| Compound | Symmetry | System | Method | Remark | Result |
|---|---|---|---|---|---|
| V₄AuSiC₂ (112̄0) surface | #187 | 7.3-Å-thick slab | vdW-DF-C09 | doubtful: it includes the strain energy of another functional's geometry | surface energy per unit area 3.22 J m⁻² |
| Mg4Ti2SiGeN8 | Pm | - | PBEsol | - | hole conductivity effective mass (directional harmonic mean) 1.548 mₑ; mixing enthalpy with respect to Pmn21 Mg₂TiSiN₄ and Pmn21 Mg₂TiGeN₄ 1.962 meV atom⁻¹ |
| Pd₃Ni (100) surface | #139 | 5.7-Å-thick slab | vdW-DF-cx | - | total magnetic moment per atom 0.44 μ_B/atom |
| Ta₈Cd₂C₄AsP | #44 | - | PET-MAD-S 1.6 (machine-learned potential) | - | bulk modulus B 159 GPa |
| ScPtSn | - | (110) slab, thickness t ≈ 9 Å | PBEsol | - | a-axis length 4.483 Å; length of lattice vector b 6.340 Å; ⟨dNN⟩ 2.645 Å; z_max − z_min of the atomic positions 6.768 Å |
| Sr₃Ti₂RhO₉ | #164 | - | PBEsol | - | electronic DOS in a window of about ±0.4 eV centered on the Fermi energy 0.269 states/eV per atom; spin polarization near the Fermi level -32.10 %; largest local spin magnetic moment μ_spin 0.503 μB |
| Ti₂Ir₂Sn | #127 | neutral Sn vacancy, 30-atom simulation cell | PBEsol | - | electronic DOS in a window of about ±0.4 eV centered on the Fermi energy 0.570 states/eV per atom |
| V4Mo | R-3m | (0001) surface, 8.7 Å film | HSE12s | - | electronic DOS in a window of about ±0.2 eV centered on the Fermi energy 0.885 states/eV per atom |
| Hf₂TiSe₆ | - | neutral Hf on the Ti site in a sheet, 36-atom simulation cell | PBEsol | - | electronic DOS in a window of about ±0.4 eV centered on the Fermi energy 0.248 states/eV per atom |
| Ra2AsI | R-3m | neutral I interstitial, 28-atom cell | r2SCAN | - | total magnetization of the cell 1 μB |
| Al₄CO₄ | #36 | P on the C site, site fraction 1/6 | r2SCAN | - | a-axis length 5.809 Å; length of lattice vector b 8.596 Å; c-axis length 9.234 Å; average distance from the dopant site to its 4 nearest neighbors 2.265 Å; change in average atomic volume 3.479 % |
| Ba2MgGa7 | P-4m2 | - | r²SCAN+D3(BJ) | - | electronic DOS in a window of about ±0.4 eV centered on the Fermi energy 0.270 states/eV per atom |
| RbBaBr₃ (100) surface | #59 | 4.9-Å-thick slab | MACE-MPA-0 (machine-learned potential) | - | surface energy per unit area 0.19 J m⁻² |
| In6AlSb7 | Cm | Ge substituting for In (site 4 of 6), 1 in 18 | BEEF-vdW | doubtful: it includes the strain energy of another functional's geometry | substitution energy E_sub 0.77 eV |
| YSc₆GaN₈ | #25 | neutral N self-interstitial, 32-atom supercell, elemental reference states | r²SCAN+D3(BJ) | doubtful: it includes the strain energy of another functional's geometry | defect formation energy 1.76 eV |
| Ru₅PdGa₅Pb | #1 | far configuration | HSE06 | doubtful: it includes the strain energy of another functional's geometry | pairwise interaction energy ΔE_int (positive = repulsive) 0.004 eV |
| Zr5Ge3 | Fmmm | neutral Zr vacancy (site 1 of 3), 32-atom cell, Ge-rich | PBEsol | - | defect formation energy 1.26 eV |
| SnPt₂O₆ | #12 | - | SevenNet-0 (machine-learned potential) | doubtful: it includes the strain energy of another functional's geometry | ΔHf -0.80 eV atom⁻¹ |
| Cs₂LiCrI₆ | #164 | S on the I site, site fraction 1/18 | PBEsol | - | total magnetization of the cell 8 μB; largest local spin magnetic moment μ_spin 3.024 μB |
| Ga₂SSe₂ | #8 | neutral Se vacancy (3-fold site), 30-atom supercell, elemental reference states | PBEsol | - | defect formation energy 2.62 eV |
| Hf₆CuGa₂ | #189 | neutral Ga on the Hf site (14-fold site), 27-atom simulation cell | HSE06 | - | electronic DOS in a window of about ±0.4 eV centered on the Fermi energy 0.569 states/eV per atom |
| LaCuZnGa2 | I-4m2 | Ni substituting for Cu, 1 in 5 | HSE06 | - | electronic DOS in a window of about ±0.4 eV centered on the Fermi energy 0.371 states/eV per atom |
| Fe2Co3Ni2 | C2/m | - | r2SCAN | - | a-axis length 7.788 Å; length of lattice vector b 3.611 Å; c-axis length 5.565 Å; crystallographic density Dx 8.733 g/cm³; ⟨dNN⟩ 2.422 Å; interaxial angle β in the conventional cell 99.48 deg |
| Cu6Zn5Ge | P2/m | neutral Cu vacancy (next to 4 Cu, 1 Ge and 7 Zn), 24-atom cell | LDA | - | electronic DOS in a window of about ±0.4 eV centered on the Fermi energy 0.258 states/eV per atom |